Simulation summary

With r2SCAN meta-GGA, we obtain for a Ta<sub>5</sub>CN<sub>4</sub>(10-10) slab (P-6m2) a surface energy of 3.04 J/m2.

With r2SCAN meta-GGA, we obtain for BaGe2 (P4332) a net moment of 0.00 μB/atom.

Calculations on a SnTe<sub>3</sub>(110) slab (P4/nmm) with r2SCAN meta-GGA yield a surface energy of 0.15 J/m2.

With r2SCAN meta-GGA, we obtain for TiMnSn4 (P6222) a surface energy of the lowest termination of the easiest face of 0.62 J/m² and a work function of the lowest termination of the easiest face of 4.55 eV.